Computed values

Compound; Symmetry; System; Theory; Remark; Result
Hf₂Si₂O₅N₂ in the amorphous state; -; reaction Hf-O + NH3 → Hf-NH2 + H-O of one molecule with one Hf-O bond, one representative bond, d(Hf–O) = 2.33 Å, attacked Hf bound to 5 O + 2 N, leaving O to 1 Si + 2 Hf, angles to the bond at O = 87°, 108°; PBE0-D3(BJ) on r²SCAN+rVV10 geometries; "a learned potential made the glass; the attacked bond doesn't fully break"; "calculated transition-state band gap at Γ 5.15 eV; calculated Eg(Γ) of the product cell 5.17 eV"
nitrogen interstitial in the subsurface region of Mo(111); -; N coverage 9.7 atoms/nm² (5 per cell), most weakly bound atom at its most stable subsurface site within 2.15 Å of the surface, the rest staying adsorbed; r²SCAN+rVV10 on rescaled rev-vdW-DF2 geometries; "the same calculation in rev-vdW-DF2 missed its lab check on pure metals; the layer reconstructs the surface, and other reconstructions may be lower; metastable, as a structure with one of the layer's atoms under the surface lies lower"; E_rel with respect to N_ads 0.92 eV
the gas-phase dissociative electron attachment e⁻ + Mg(NH2)(OtBu) → Mg(NH2) + OtBu⁻; -; -; CCSD(T)//ωB97X-D3(BJ); not checked against measurements; 0 K thermochemical limit for the reaction 2.46 eV
rhombohedral yttrium oxide fluoride; R-3m, #166; Cr interstitial; DD-RSH-CAM; "a lower state may be missing; less sure for a partly filled d or f shell; a charge may not be stable; an unsure finite-size correction; the carriers may be the host's own; the host's gap may be too wide; this method missed its lab check"; "trap level Et − Ev (+5/+4) 0.17 eV; trap depth Ec − Et (+5/+4) 8.35 eV"